- quartz (silica) (P3_221, no. 154), H_{O} defect: DD-RSH-CAM (remark: the host's gap may be too wide; this method missed its lab check) (+/0) level relative to the valence band maximum 7.07 eV, donor ionization energy (+/0) 3.85 eV, acceptor ionization energy (0/-) 7.54 eV, (0/-) level's depth below the conduction band minimum 3.38 eV
- non-crystalline InGaZnO4 formed by cooling at 270 kelvin per picosecond, Zn atom (bonded to 6 O; 3.37 Å from the defect) at interstitial H (charge +1; as a hydroxyl; nearest metals Ga at 2.4 Å, Zn at 2.5 Å, Zn at 2.6 Å, In at 2.9 Å and Zn at 2.9 Å): r2SCAN (remark: not checked against measurements; a learned potential made the glass; includes a lasting rearrangement of the glass; without the cell's charged background, about 0.2 eV higher per unit of positive charge; with the core hole its sign may differ) initial-state Zn 1s core-level binding energy shift relative to the Zn average in the defect-free film -0.24 eV, initial-state Zn 1s core-level binding energy shift relative to the same atom in the defect-free structure 0.12 eV
- Ru(0001), with a quarter layer of O in hcp hollows (2×2), surface Ru atom (bonded to H and 9 Ru, and to Si of the adsorbate; 1.1 Å below the adsorbate-free surface's top heavy atom) beside reacted SiHCl3 (split into Cl2Si (on O and Ru), H (on Ru) and Cl (on Ru)), coverage 0.99 per nm²: PBEsol ΔSCF on r2SCAN+rVV10 geometries (remark: its lab check passed, but had no case like this; other products may be lower) Ru 3d5/2 core-level binding energy relative to E_F (calibrated against one experimental peak) 279.73 eV, binding energy offset of the ruthenium 3d5/2 photoemission peak from the substrate's own peak -0.26 eV